| formula | symmetry | functional | volume [Å^3/atom] |
|---|---|---|---|
| monoclinic RbGaSe2 (rubidium gallium selenide) | C2/m | r2SCAN | 34 |